With PBE, we obtain for the (010) surface of CoNiGeSi (Pmn21) (5.3 Å film) a mean NN distance of 2.349 Å, a film thickness (nucleus to nucleus) of 4.646 Å and a smallest interatomic separation of 2.311 Å. Calculations on a 2D form of BiFeSbTe4 (R3m) (layer number N = 1) with rev-vdW-DF2 yield a formation energy per atom of 0.0 eV atom⁻¹. Calculations on a 2D form of PdTa2S6 (C2/m) (layer number N = 1) with rev-vdW-DF2 yield a DOS near EF (about ±0.2 eV) of 0.141 states/eV per atom. Calculations on the (11-20) surface of SnGeSi4 (P3m1) (6.1 Å film, hydrogen-capped) with r2SCAN yield a CBM depth below vacuum of 3.3 eV. With PBEsol, we obtain for the (111) surface plane of SnMg3 (Pm-3m) (thickness t = 5.1 Å) a computed electronic band gap of 0.0 eV. With r2SCAN, we obtain for the (110) surface plane of beta-ThCl4 (thickness t = 14.9 Å) an ionization potential (IP) of 8.5 eV. Calculations on the (110) surface plane of Al2CuAg (Pmmm) (thickness t = 6.1 Å) with PBEsol yield a vacuum work function of 4.5 eV. Calculations on the (100) surface plane of ferroelectric orthorhombic HfO2 (thickness t = 10.5 Å) with PBEsol yield an ionization potential (IP) of 7.1 eV. With PBE0, we obtain for a neutral selenium monovacancy (V_Se) in BiTlSe2 (R-3m) (periodic cell with 28 atoms) a computed maximum gap around the Fermi energy of 1.718 eV and a computed energy of the lowest unoccupied state relative to the highest occupied state of 1.718 eV. Calculations on a neutral tin monovacancy (V_Sn) (6-fold site) in γ-Sn3N4 (periodic cell with 28 atoms) with PBE yield a M_tot per cell of 4.002 μ_B and a largest on-site spin moment of 0.406 μ_B. Calculations on the (010) surface of Ga3AlAs4 (Cm) (8.2 Å film) with HSE06@PBE yield a CBM depth below vacuum of 3.7 eV. Calculations on F substituting for O (3-fold site) in MgZnGe2O6 (R3) (1 in 24) with PW91 yield a computed maximum gap around the Fermi energy of 2.761 eV and a computed energy of the lowest unoccupied state relative to the highest occupied state of 0.000 eV.